Computed values

At the r2SCAN+rVV10 level, orthorhombic Ba₃P₄(110)/tetragonal CdSnAs₂(100) shows a work of separation of 0.932 J/m², a shortest distance across of 2.41 Å and an interface dipole of -1.66 eV.
According to r2SCAN+rVV10 with HSE06 band edges, cubic Ar(111) deposited on α-GaGeTe(0001) has a valence offset (film less substrate) of -6.35 eV and a conduction offset (film less substrate) of 3.26 eV.
According to r2SCAN+rVV10 with HSE06 band edges, Pm-3m SrTl(110) on Cmc21 Zn2PN3(100), fit 2 (remark: this method failed a lab check: a barrier's change between two metals on one substrate) has an electron barrier of 2.23 eV and a hole barrier of 1.98 eV.
At the a dielectric-dependent hybrid + SOC level, the β-Al₀.₅In₀.₅GaO₃/β-Ga₂O₃ heterojunction, pseudomorphic on β-Ga₂O₃(001) shows an electron barrier from the first layer into the second of 0.0594 eV, a computed first layer's gap of 4.81 eV and a computed second layer's gap of 5.04 eV.